Simulation summary

According to HSE06 ΔSCF on r2SCAN geometries, F on O's site next to a vacancy of O in cubic Sc2O3 [Ia-3] (charge +1, atom: Sc with 4 O at 2.03 to 2.15 Å and 1 F at 2.27 Å, 2.0 Å from the defect) (remark: such values missed their lab check, which had only other elements) has a Sc 2p core-level shift relative to the same site in the perfect crystal of -0.73 eV and a Sc 2p binding energy minus its site-averaged value in the defect-free lattice of -0.76 eV.